First-principles data

Formula; Space group; Theory; Result; experiment
CeB6; Pm-3m; r²SCAN; "mean atoms-in-molecules (AIM) charge on Ce 1.74 e; mean atoms-in-molecules (AIM) charge on B -0.29 e"; -
BeAg3F5; I4/mcm; r²SCAN; "energy above the convex hull 2 meV atom⁻¹; energy of cohesion 3.82 eV atom⁻¹; density 6.32 g/cm^3"; -
BiGa2Mg; P4/mmm; r²SCAN; "shortest Ga–Ga bond length 3.03 Å; Mg–Bi nearest-neighbor distance 3.03 Å"; -
CsCuCmS3; Cmcm; r2SCAN+rVV10; cell volume per atom 26.3 Å³/atom; -
Rh3Zn2Si; Cmmm; r²SCAN; cell volume per atom 13.0 Å³/atom; -
ReRb2I2Cl4; C2/m; r2SCAN+rVV10; magnetic moment per atom 0.00 μB/atom; -
In2TbKCl6; R3; r2SCAN+rVV10; E_form -1.93 eV atom⁻¹; -
La2O6Se; C2/c; r²SCAN; B0 109 GPa; -
CuC10N2H6Br6; P-1; r2SCAN+rVV10 shifted to the HSE06 gap; "principal refractive index at 589 nm (44° from b) 1.81; index of refraction at 589 nm for light polarized 31° from the c-axis 1.89; refractive index at 589 nm in a direction 36° from the a axis 2.15"; -
HfBa2Se4; P21/m; HSE06; "theoretical direct gap Eg^dir 2.89 eV; theoretical band gap with SOC 2.87 eV; theoretical direct band gap with SOC 2.87 eV"; -
C18H14ClNO3; P21; r2SCAN+rVV10 shifted to the HSE06 gap; "static refractive index n(0) 1.77; electronic part of the relative permittivity (εel) 3.13; n(589 nm) 1.81; Δn (long-wavelength limit) 0.121; birefringence at a wavelength of 589 nm 0.130; Abbe number Vd 24"; -
Bi2Pt2Pd; R-3m; r²SCAN; "shear modulus of elasticity 28.2 GPa; modulus of elasticity in tension 78.5 GPa; Poisson's ratio ν 0.39; density 14.2 g/cm^3; K 120 GPa; universal anisotropic index 1.5"; -
Mn12N5; P-31m; r²SCAN; "mean atoms-in-molecules (AIM) basin volume for Mn 12.1 Å³; mean atoms-in-molecules (AIM) basin volume for N 10.0 Å³"; -
CaP4O11; Cmce; r2SCAN shifted to the HSE06 gap; "refractive index na at 589 nm 1.49; nb(589 nm) 1.52; refractive index for 589 nm light polarised parallel to the c-axis 1.51"; CaP4O11 (phase not stated): refractive index 1.497 (at 589 nm, middle principal value), refractive index 1.47 (at 589 nm, least principal value)
ZnMgCaSr; P4mm; r²SCAN; resistivity–mean free path product along the worst axis 15.8 ×10⁻¹⁶ Ω m²; -
GaSr2Ba; P4/mmm; r²SCAN; "orbital-resolved DOS at EF for Ba 5d (eV⁻¹ per Ba atom) 0.70; orbital-resolved DOS at EF for Sr 4d (eV⁻¹ per Sr atom) 0.36; orbital-resolved DOS at EF for Ga 4s (eV⁻¹ per Ga atom) 0.026; orbital-resolved DOS at EF for Ga 4p (eV⁻¹ per Ga atom) 0.60"; -
PtPd2Mo; I4/mmm; r²SCAN; "4d-projected electron count per Mo site in the occupied bands 5.1; occupied Mo 4d band center relative to the Fermi level -2.97 eV; 4d-projected electron count per Pd site in the occupied bands 9.2; occupied Pd 4d band center relative to the Fermi level -3.51 eV; 5d-projected electron count per Pt site in the occupied bands 8.9; occupied Pt 5d band center relative to the Fermi level -3.79 eV"; -
Ni2In-type CaF2; -; r²SCAN; energy offset between the first and second valence bands 0.50 eV; -
VB; I41/amd; r²SCAN; "shortest B–B bond length 1.80 Å; V–B nearest-neighbor distance 2.22 Å"; -
ZnPt3Sc3; Cmcm; r²SCAN; "unscreened intraband plasma energy 3.48 eV; minimum unscreened plasma energy over polarizations 2.04 eV; lowest plasmon energy 12.43 eV; LSPR quality factor −ε′/ε″ (λ = 633 nm) 0.29; solar absorptance αs (opaque) 41 %; visible transmittance T_vis at a film thickness of 10 nm 33 %"; -
Ni2Pd; Immm; r²SCAN; "local magnetic moment on Ni 0.91 μB; local magnetic moment on Pd 0.29 μB"; -
InZnTlCl6; P312; r2SCAN+rVV10 shifted to the HSE06 gap; "direct absorption edge (α = 1 μm⁻¹) 4.38 eV; theoretical blueshift of the absorption onset from the bandgap 0.16 eV; direct absorption edge (α = 10 μm⁻¹) 4.61 eV; direct-transition absorption coefficient α(589 nm) 0.00 per μm; limiting efficiency of a 0.5-micrometre-thick solar cell based on the direct absorption spectrum 0.0 %"; -
TmTbRb2Te4; P2/m; r2SCAN+rVV10; "4p-projected electron count per Rb site in the occupied bands 6.0; Rb 4p-band center vs. VBM (occupied states) -11.25 eV; 5d-projected electron count per Tb site in the occupied bands 1.8; 5d-projected electron count per Tm site in the occupied bands 1.8; 5s-projected electron count per Te site in the occupied bands 1.7; Te 5s-band center vs. VBM (occupied states) -10.12 eV"; -
GaCuCl4; Pna21; r²SCAN; "mean atoms-in-molecules (AIM) basin volume for Cu 14.8 Å³; mean atoms-in-molecules (AIM) basin volume for Ga 11.0 Å³; mean atoms-in-molecules (AIM) basin volume for Cl 31.4 Å³"; -
TaTe2; R-3m; r2SCAN+rVV10; "elastic constant C11 100 GPa; elastic constant C12 19.6 GPa; elastic constant C13 11.4 GPa; elastic constant C33 47.0 GPa; elastic constant C44 11.0 GPa; elastic constant C14 0.2 GPa"; -
InNi4Y2Si3; P-4m2; r²SCAN; "elastic constant C11 224 GPa; elastic constant C12 71.1 GPa; elastic constant C13 110 GPa; elastic constant C33 202 GPa; elastic constant C44 66.7 GPa; elastic constant C66 55.3 GPa"; -
NiCo3As12; R-3; r²SCAN; "Co–As nearest-neighbor distance 2.33 Å; Ni–As nearest-neighbor distance 2.37 Å"; -
AuPd4Te8; R-3m; r2SCAN+rVV10; "mean atoms-in-molecules (AIM) basin volume for Pd 17.9 Å³; mean atoms-in-molecules (AIM) basin volume for Au 22.2 Å³; mean atoms-in-molecules (AIM) basin volume for Te 31.4 Å³"; -
CrB-type NbB; -; r²SCAN; "mean atoms-in-molecules (AIM) basin volume for Nb 13.0 Å³; mean atoms-in-molecules (AIM) basin volume for B 9.8 Å³"; -
In3ZnY2; Fmmm; r²SCAN; "unscreened intraband plasma energy 4.09 eV; minimum unscreened plasma energy over polarizations 3.94 eV; lowest plasmon energy 12.66 eV; solar absorptance αs (opaque) 45 %; visible transmittance T_vis at a film thickness of 10 nm 19 %; hyperbolic bandwidth 0.00 eV"; -
Pr2SbO5F; P21/c; r²SCAN; "Sb–O nearest-neighbor distance 1.94 Å; Pr–O nearest-neighbor distance 2.42 Å; Pr–F nearest-neighbor distance 2.46 Å"; -
InRh4Mg5; P4/mmm; r²SCAN; B0 93 GPa; -